Relaxed structures from a DFT study of B on Ge's site next to Sb on Si's site in SiGe (F-43m); an ordered alloy

They can include metastable forms, forms that only their symmetry keeps from distorting, and reference structures, such as a clean host or a free molecule. Many lattices were held, and may come from another functional. Learned potentials proposed many of the starting structures, and made any amorphous part.

A supercell with the defect (256 Ge, 1 Sb and 255 Si atoms, charge +1), relaxed in r2SCAN:
512
Lattice="-0.0002 0 -22.1871 22.187 0 0.0002 0 -22.187 0" pbc="T T T"
Ge 19.398 -19.399 -22.182
Ge 5.563 -5.563 -22.181
Ge 22.065 -22.065 -22.067
Ge 2.896 -2.897 -22.064
Si 1.404 -20.766 -20.766
Si 6.937 -20.797 -20.797
Si 12.48 -20.8 -20.8
Si 18.023 -20.8 -20.8
Si 4.163 -18.023 -20.797
Si 9.707 -18.026 -20.799
Si 15.253 -18.027 -20.8
Si 20.799 -18.023 -20.8
Si 1.387 -15.253 -20.8
Si 6.934 -15.253 -20.799
Si 12.48 -15.253 -20.8
Si 18.026 -15.253 -20.8
Si 4.16 -12.48 -20.8
Si 9.707 -12.48 -20.8
Si 15.253 -12.48 -20.8
Si 20.8 -12.48 -20.8
Si 1.386 -9.708 -20.8
Si 6.934 -9.708 -20.8
Si 12.48 -9.707 -20.8
Si 18.026 -9.707 -20.799
Si 4.161 -6.938 -20.799
Si 9.707 -6.934 -20.8
Si 15.253 -6.934 -20.799
Si 20.797 -6.937 -20.797
Si 1.369 -4.195 -20.765
Si 6.938 -4.161 -20.799
Si 12.48 -4.16 -20.8
Si 18.023 -4.163 -20.797
Si 4.195 -1.369 -20.765
Si 9.707 -1.386 -20.8
Si 15.253 -1.387 -20.8
Si 20.766 -1.404 -20.766
Ge 19.398 -22.182 -19.398
Ge 5.547 -19.413 -19.413
Ge 11.094 -19.414 -19.414
Ge 16.639 -19.412 -19.411
Ge 22.182 -19.398 -19.398
Ge 2.773 -16.639 -19.412
Ge 8.32 -16.64 -19.413
Ge 13.867 -16.64 -19.413
Ge 19.412 -16.639 -19.411
Ge 0 -13.867 -19.414
Ge 5.547 -13.867 -19.414
Ge 11.093 -13.867 -19.414
Ge 16.64 -13.867 -19.413
Ge 2.774 -11.094 -19.413
Ge 8.32 -11.094 -19.413
Ge 13.867 -11.094 -19.413
Ge 19.413 -11.094 -19.413
Ge 0 -8.322 -19.412
Ge 5.549 -8.322 -19.411
Ge 11.094 -8.321 -19.413
Ge 16.64 -8.32 -19.413
Ge 2.779 -5.563 -19.397
Ge 8.322 -5.549 -19.411
Ge 13.867 -5.547 -19.414
Ge 19.413 -5.548 -19.413
Ge 0.001 -2.773 -19.402
Ge 5.563 -2.779 -19.397
Ge 11.094 -2.774 -19.413
Ge 16.639 -2.773 -19.412
Ge 2.772 -0.002 -19.402
Ge 8.322 -0.001 -19.412
Ge 13.867 0 -19.413
Si 4.163 -20.797 -18.023
Si 9.707 -20.799 -18.026
Si 15.253 -20.8 -18.027
Si 20.799 -20.8 -18.023
Si 1.388 -18.02 -18.02
Si 6.934 -18.026 -18.026
Si 12.48 -18.027 -18.027
Si 18.026 -18.026 -18.026
Si 4.161 -15.253 -18.026
Si 9.707 -15.253 -18.027
Si 15.253 -15.253 -18.027
Si 20.8 -15.253 -18.027
Si 1.386 -12.48 -18.027
Si 6.933 -12.48 -18.027
Si 12.48 -12.48 -18.027
Si 18.027 -12.48 -18.027
Si 4.16 -9.708 -18.026
Si 9.707 -9.707 -18.027
Si 15.253 -9.707 -18.027
Si 20.799 -9.707 -18.026
Si 1.385 -6.941 -18.02
Si 6.934 -6.934 -18.026
Si 12.48 -6.933 -18.027
Si 18.026 -6.934 -18.026
Si 4.161 -4.161 -18.023
Si 9.707 -4.16 -18.026
Si 15.253 -4.161 -18.026
Si 20.797 -4.163 -18.023
Si 1.387 -1.387 -18.018
Si 6.941 -1.385 -18.02
Si 12.48 -1.387 -18.027
Si 18.02 -1.388 -18.02
Ge 2.773 -19.412 -16.638
Ge 8.32 -19.413 -16.64
Ge 13.867 -19.414 -16.64
Ge 19.411 -19.412 -16.638
Ge -0.001 -16.637 -16.637
Ge 5.547 -16.64 -16.64
Ge 11.094 -16.64 -16.64
Ge 16.64 -16.64 -16.639
Ge 2.773 -13.867 -16.64
Ge 8.32 -13.867 -16.64
Ge 13.867 -13.867 -16.64
Ge 19.413 -13.867 -16.64
Ge 0 -11.094 -16.64
Ge 5.547 -11.094 -16.64
Ge 11.094 -11.094 -16.64
Ge 16.64 -11.094 -16.64
Ge 2.775 -8.323 -16.637
Ge 8.321 -8.321 -16.639
Ge 13.867 -8.32 -16.64
Ge 19.413 -8.321 -16.64
Ge 0.001 -5.549 -16.638
Ge 5.549 -5.549 -16.638
Ge 11.094 -5.547 -16.64
Ge 16.64 -5.548 -16.64
Ge 2.775 -2.775 -16.637
Ge 8.323 -2.775 -16.637
Ge 13.867 -2.773 -16.64
Ge 19.412 -2.773 -16.638
Ge -0.002 0.002 -16.637
Ge 5.549 -0.001 -16.638
Ge 11.094 0 -16.64
Ge 16.637 0.001 -16.637
Si 1.387 -20.799 -15.253
Si 6.934 -20.799 -15.253
Si 12.48 -20.8 -15.254
Si 18.026 -20.8 -15.253
Si 4.161 -18.026 -15.253
Si 9.707 -18.026 -15.254
Si 15.253 -18.027 -15.254
Si 20.8 -18.026 -15.253
Si 1.387 -15.252 -15.253
Si 6.934 -15.253 -15.253
Si 12.48 -15.253 -15.254
Si 18.027 -15.253 -15.254
Si 4.16 -12.48 -15.254
Si 9.707 -12.48 -15.254
Si 15.253 -12.48 -15.254
Si 20.8 -12.48 -15.254
Si 1.386 -9.708 -15.253
Si 6.933 -9.707 -15.254
Si 12.48 -9.707 -15.254
Si 18.026 -9.707 -15.253
Si 4.16 -6.934 -15.253
Si 9.707 -6.933 -15.253
Si 15.253 -6.934 -15.253
Si 20.799 -6.934 -15.253
Si 1.386 -4.161 -15.253
Si 6.934 -4.16 -15.253
Si 12.48 -4.16 -15.254
Si 18.026 -4.161 -15.253
Si 4.161 -1.386 -15.253
Si 9.707 -1.386 -15.253
Si 15.252 -1.387 -15.253
Si 20.799 -1.387 -15.253
Ge -0.001 -19.413 -13.867
Ge 5.547 -19.414 -13.867
Ge 11.093 -19.414 -13.867
Ge 16.64 -19.413 -13.866
Ge 2.773 -16.64 -13.867
Ge 8.32 -16.64 -13.867
Ge 13.867 -16.64 -13.867
Ge 19.413 -16.64 -13.866
Ge 0 -13.867 -13.867
Ge 5.547 -13.867 -13.867
Ge 11.094 -13.867 -13.867
Ge 16.64 -13.867 -13.867
Ge 2.773 -11.094 -13.867
Ge 8.32 -11.094 -13.867
Ge 13.867 -11.094 -13.867
Ge 19.414 -11.093 -13.867
Ge 0 -8.32 -13.867
Ge 5.547 -8.321 -13.866
Ge 11.094 -8.32 -13.867
Ge 16.64 -8.32 -13.867
Ge 2.774 -5.547 -13.867
Ge 8.321 -5.547 -13.866
Ge 13.867 -5.547 -13.867
Ge 19.414 -5.547 -13.867
Ge 0 -2.773 -13.867
Ge 5.547 -2.774 -13.867
Ge 11.094 -2.773 -13.866
Ge 16.64 -2.773 -13.867
Ge 2.773 0 -13.867
Ge 8.32 0 -13.867
Ge 13.867 0 -13.866
Ge 19.413 0.001 -13.867
Si 4.16 -20.8 -12.48
Si 9.707 -20.8 -12.48
Si 15.253 -20.8 -12.48
Si 20.8 -20.8 -12.48
Si 1.386 -18.027 -12.48
Si 6.933 -18.027 -12.48
Si 12.48 -18.027 -12.48
Si 18.027 -18.027 -12.48
Si 4.16 -15.253 -12.48
Si 9.707 -15.253 -12.48
Si 15.253 -15.253 -12.48
Si 20.8 -15.253 -12.48
Si 1.386 -12.48 -12.48
Si 6.933 -12.48 -12.48
Si 12.48 -12.48 -12.48
Si 18.027 -12.48 -12.48
Si 4.16 -9.707 -12.48
Si 9.707 -9.707 -12.48
Si 15.253 -9.707 -12.48
Si 20.8 -9.707 -12.48
Si 1.386 -6.933 -12.48
Si 6.933 -6.933 -12.48
Si 12.48 -6.933 -12.48
Si 18.027 -6.933 -12.48
Si 4.16 -4.16 -12.48
Si 9.707 -4.16 -12.48
Si 15.253 -4.16 -12.48
Si 20.8 -4.16 -12.48
Si 1.386 -1.387 -12.48
Si 6.933 -1.387 -12.48
Si 12.48 -1.387 -12.48
Si 18.027 -1.387 -12.48
Ge 2.774 -19.414 -11.094
Ge 8.32 -19.414 -11.094
Ge 13.867 -19.414 -11.093
Ge 19.414 -19.414 -11.093
Ge 0 -16.64 -11.093
Ge 5.547 -16.64 -11.094
Ge 11.094 -16.64 -11.093
Ge 16.64 -16.64 -11.093
Ge 2.773 -13.867 -11.094
Ge 8.32 -13.867 -11.093
Ge 13.867 -13.867 -11.093
Ge 19.414 -13.867 -11.093
Ge 0 -11.094 -11.094
Ge 5.547 -11.094 -11.093
Ge 11.094 -11.094 -11.093
Ge 16.64 -11.094 -11.093
Ge 2.773 -8.32 -11.093
Ge 8.32 -8.32 -11.093
Ge 13.867 -8.32 -11.093
Ge 19.413 -8.32 -11.093
Ge 0 -5.547 -11.094
Ge 5.547 -5.547 -11.094
Ge 11.094 -5.547 -11.093
Ge 16.64 -5.547 -11.093
Ge 2.773 -2.773 -11.094
Ge 8.32 -2.773 -11.093
Ge 13.867 -2.773 -11.094
Ge 19.414 -2.774 -11.093
Ge 0 0 -11.094
Ge 5.547 0 -11.094
Ge 11.094 0 -11.094
Ge 16.64 0 -11.093
Si 1.386 -20.8 -9.708
Si 6.934 -20.8 -9.708
Si 12.48 -20.8 -9.707
Si 18.026 -20.799 -9.707
Si 4.16 -18.027 -9.708
Si 9.707 -18.027 -9.707
Si 15.253 -18.027 -9.707
Si 20.799 -18.026 -9.707
Si 1.386 -15.253 -9.708
Si 6.933 -15.253 -9.707
Si 12.48 -15.253 -9.707
Si 18.026 -15.253 -9.707
Si 4.16 -12.48 -9.707
Si 9.707 -12.48 -9.707
Si 15.253 -12.48 -9.707
Si 20.8 -12.48 -9.707
Si 1.387 -9.708 -9.708
Si 6.934 -9.707 -9.707
Si 12.48 -9.707 -9.707
Si 18.027 -9.707 -9.707
Si 4.161 -6.934 -9.707
Si 9.707 -6.934 -9.707
Si 15.253 -6.933 -9.707
Si 20.8 -6.934 -9.707
Si 1.387 -4.161 -9.708
Si 6.934 -4.161 -9.707
Si 12.48 -4.16 -9.707
Si 18.027 -4.16 -9.707
Si 4.16 -1.387 -9.708
Si 9.708 -1.387 -9.708
Si 15.253 -1.386 -9.708
Si 20.8 -1.386 -9.708
Ge 0.001 -19.412 -8.322
Ge 5.549 -19.412 -8.322
Ge 11.094 -19.413 -8.32
Ge 16.64 -19.414 -8.32
Ge 2.775 -16.637 -8.323
Ge 8.321 -16.64 -8.321
Ge 13.867 -16.64 -8.32
Ge 19.414 -16.64 -8.32
Ge 0 -13.867 -8.32
Ge 5.547 -13.867 -8.32
Ge 11.094 -13.867 -8.32
Ge 16.64 -13.867 -8.32
Ge 2.773 -11.094 -8.32
Ge 8.32 -11.094 -8.32
Ge 13.867 -11.094 -8.32
Ge 19.413 -11.094 -8.32
Ge -0.001 -8.324 -8.323
Ge 5.547 -8.32 -8.32
Ge 11.094 -8.32 -8.32
Ge 16.64 -8.321 -8.32
Ge 2.773 -5.548 -8.322
Ge 8.32 -5.548 -8.32
Ge 13.867 -5.547 -8.32
Ge 19.412 -5.549 -8.322
Ge -0.002 -2.775 -8.323
Ge 5.548 -2.773 -8.322
Ge 11.094 -2.773 -8.32
Ge 16.637 -2.775 -8.323
Ge 2.775 0.002 -8.323
Ge 8.323 0.001 -8.323
Ge 13.867 0 -8.32
Ge 19.412 -0.001 -8.322
Si 4.16 -20.8 -6.937
Si 9.707 -20.8 -6.934
Si 15.253 -20.799 -6.934
Si 20.796 -20.796 -6.938
Si 1.385 -18.02 -6.941
Si 6.934 -18.026 -6.934
Si 12.48 -18.027 -6.934
Si 18.026 -18.026 -6.934
Si 4.16 -15.253 -6.934
Si 9.707 -15.253 -6.933
Si 15.253 -15.253 -6.934
Si 20.799 -15.253 -6.934
Si 1.386 -12.48 -6.934
Si 6.933 -12.48 -6.934
Si 12.48 -12.48 -6.934
Si 18.027 -12.48 -6.934
Si 4.161 -9.707 -6.934
Si 9.707 -9.707 -6.934
Si 15.253 -9.707 -6.933
Si 20.8 -9.707 -6.934
Si 1.388 -6.941 -6.941
Si 6.934 -6.934 -6.934
Si 12.48 -6.933 -6.934
Si 18.026 -6.934 -6.934
Si 4.163 -4.163 -6.937
Si 9.707 -4.161 -6.934
Si 15.253 -4.16 -6.934
Si 20.799 -4.161 -6.937
Si 1.387 -1.387 -6.942
Si 6.941 -1.388 -6.941
Si 12.48 -1.387 -6.934
Si 18.02 -1.385 -6.941
Ge 5.562 -22.182 -5.562
Ge 2.778 -19.399 -5.562
Ge 22.182 -5.562 -5.562
Ge 2.773 -2.773 -5.558
Ge 19.399 -2.778 -5.562
Ge 0 0 -5.559
Ge 8.322 -19.412 -5.549
Ge 13.867 -19.414 -5.547
Ge 19.413 -19.413 -5.547
Ge 0.001 -16.638 -5.548
Ge 5.549 -16.639 -5.549
Ge 11.094 -16.64 -5.547
Ge 16.64 -16.64 -5.547
Ge 2.774 -13.867 -5.547
Ge 8.32 -13.867 -5.547
Ge 13.867 -13.867 -5.547
Ge 19.414 -13.867 -5.546
Ge -0.001 -11.094 -5.547
Ge 5.547 -11.094 -5.547
Ge 11.093 -11.093 -5.547
Ge 16.64 -11.094 -5.547
Ge 2.773 -8.322 -5.548
Ge 8.321 -8.321 -5.547
Ge 13.867 -8.32 -5.547
Ge 19.412 -8.322 -5.549
Ge 5.547 -5.547 -5.547
Ge 11.094 -5.547 -5.547
Ge 16.639 -5.549 -5.548
Ge 8.322 -2.773 -5.548
Ge 13.867 -2.774 -5.547
Ge 11.094 0.001 -5.547
Ge 16.638 -0.001 -5.548
Si 1.367 -20.766 -4.195
Si 6.937 -20.8 -4.161
Si 12.48 -20.8 -4.16
Si 18.022 -20.797 -4.164
Si 4.16 -18.023 -4.161
Si 9.707 -18.026 -4.16
Si 15.253 -18.026 -4.161
Si 20.796 -18.022 -4.164
Si 1.386 -15.253 -4.161
Si 6.934 -15.253 -4.16
Si 12.48 -15.253 -4.16
Si 18.026 -15.253 -4.161
Si 4.16 -12.48 -4.16
Si 9.707 -12.48 -4.16
Si 15.253 -12.48 -4.16
Si 20.8 -12.48 -4.16
Si 1.387 -9.707 -4.161
Si 6.934 -9.707 -4.161
Si 12.48 -9.707 -4.16
Si 18.026 -9.707 -4.16
Si 4.163 -6.937 -4.163
Si 9.707 -6.934 -4.161
Si 15.253 -6.934 -4.16
Si 20.8 -6.937 -4.161
Si 1.404 -4.194 -4.194
Si 6.937 -4.163 -4.163
Si 12.48 -4.16 -4.16
Si 18.023 -4.161 -4.161
Si 4.194 -1.404 -4.194
Si 9.707 -1.387 -4.161
Si 15.253 -1.386 -4.16
Si 20.766 -1.367 -4.194
Ge 2.893 -22.065 -2.895
Ge 22.065 -2.893 -2.895
Ge 0 -19.401 -2.773
Ge 5.562 -19.398 -2.778
Ge 11.094 -19.413 -2.774
Ge 16.638 -19.412 -2.772
Ge 2.775 -16.637 -2.775
Ge 8.324 -16.637 -2.774
Ge 13.867 -16.64 -2.773
Ge 19.412 -16.638 -2.772
Ge 0 -13.867 -2.773
Ge 5.547 -13.867 -2.773
Ge 11.094 -13.867 -2.773
Ge 16.64 -13.867 -2.773
Ge 2.773 -11.094 -2.773
Ge 8.32 -11.094 -2.773
Ge 13.867 -11.094 -2.773
Ge 19.413 -11.094 -2.774
Ge -0.002 -8.324 -2.775
Ge 5.549 -8.322 -2.773
Ge 11.094 -8.32 -2.773
Ge 16.637 -8.323 -2.774
Ge 2.773 -5.558 -2.772
Ge 19.398 -5.562 -2.778
Ge 8.322 -5.549 -2.773
Ge 13.867 -5.547 -2.773
Ge 5.558 -2.773 -2.772
Ge 11.094 -2.773 -2.773
Ge 16.637 -2.775 -2.775
Ge 8.324 0.002 -2.775
Ge 13.867 0 -2.773
Ge 19.401 0 -2.773
Si 4.194 -20.766 -1.369
Si 9.707 -20.799 -1.386
Si 15.253 -20.8 -1.387
Si 20.766 -20.766 -1.406
Si 1.387 -18.019 -1.387
Si 6.941 -18.02 -1.385
Si 12.48 -18.027 -1.387
Si 18.02 -18.02 -1.388
Si 4.161 -15.253 -1.386
Si 9.708 -15.252 -1.387
Si 15.253 -15.253 -1.387
Si 20.8 -15.253 -1.387
Si 1.387 -12.48 -1.387
Si 6.933 -12.48 -1.387
Si 12.48 -12.48 -1.387
Si 18.027 -12.48 -1.387
Si 4.161 -9.708 -1.387
Si 9.708 -9.708 -1.387
Si 15.252 -9.708 -1.386
Si 20.799 -9.707 -1.386
Si 1.387 -6.942 -1.386
Si 6.941 -6.941 -1.388
Si 12.48 -6.933 -1.387
Si 18.02 -6.941 -1.385
Si 4.195 -4.195 -1.404
Si 9.708 -4.161 -1.387
Si 15.253 -4.161 -1.386
Si 20.766 -4.194 -1.369
Sb 1.389 -1.389 -1.385
Si 6.942 -1.387 -1.386
Si 12.48 -1.387 -1.387
Si 18.019 -1.387 -1.387
Ge 2.773 -19.403 -0.001
Ge 8.322 -19.412 0
Ge 13.867 -19.414 0
Ge -0.002 -16.637 0.002
Ge 5.548 -16.639 0
Ge 11.094 -16.64 0
Ge 16.637 -16.637 0.002
Ge 2.773 -13.867 0
Ge 8.32 -13.867 0
Ge 13.867 -13.867 0
Ge 19.414 -13.867 0
Ge 0 -11.094 0
Ge 5.547 -11.094 0.001
Ge 11.094 -11.094 0
Ge 16.64 -11.094 0
Ge 2.775 -8.324 0.002
Ge 8.323 -8.323 0.002
Ge 13.867 -8.32 0
Ge 19.412 -8.322 0
Ge 0.002 -5.558 -0.001
Ge 11.094 -5.547 0.001
Ge 16.639 -5.548 0
Ge 8.324 -2.775 0.002
Ge 13.867 -2.773 0
Ge 19.403 -2.773 0
Ge 5.558 -0.002 -0.001
Ge 11.094 0 0
Ge 16.637 0.002 0.002
